Calculated properties

Compound & Case & Method & Remark & Initial-state In 1s core-level binding energy shift relative to the In average in the defect-free film [eV] & Change in the atom's initial-state In 1s binding energy on introducing the defect [eV] \\
\hline
amorphous InGaZnO$_4$ & In atom (bonded to 5 O; 3.49 Å from the defect) at interstitial H (charge +1; as a hydroxyl; nearest metals Ga at 2.3 Å, In at 2.7 Å, In at 2.8 Å, Ga at 2.8 Å and In at 3.0 Å) & r²SCAN & not checked against measurements; a learned potential made the glass; without the cell's charged background, about 0.2 eV higher per unit of positive charge; with the core hole its sign may differ & 0.34 & 0.09 \\